r²SCAN+rVV10 predicts that the reaction O-H* + SiH2(NHtBu)2 → O-SiH(NHtBu)2* + H2 (first ligand exchange) on amorphous SiO2 with 4.1 OH per nm² (1.45 nm² cell) (remark: this method missed its lab check on barriers; one patch of a glass that a learned potential made) has an activation barrier (from the adsorbed state) of 1.74 eV, a transition-state energy (relative to the separated reactants) of 0.42 eV, a reverse barrier (from the adsorbed products) of 2.46 eV and an overall barrier (largest rise from any state to a later one, desorption included) of 1.74 eV.

rev-vdW-DF2//r²SCAN+rVV10 gives the etch step *MoOF3 + *F → MoOF4(g) (the Mo is an adatom, and takes F from the terrace) on Mo(110) + 3.6 F nm⁻² (terrace) (1.12 nm² cell) (remark: not checked against measurements; a lower path may exist; other bonds change too; the saddle may be that of another motion) an activation barrier of 1.23 eV, a reverse barrier (from the adsorbed products) of 0.99 eV and an overall barrier (largest rise from any state to a later one, desorption included) of 4.12 eV.